Computed values

1. As2SSe2 (P-1, #2), Sn-on-As substitution (Sn(As)) (next to 3 Se), 1 out of 12: HSE06+D3(BJ) calculated width of the largest electronic gap close to EF 0.440 eV, calculated occupied-unoccupied gap 0.000 eV [measured: undoped As2SSe2 (amorphous): optical gap 1.94 eV]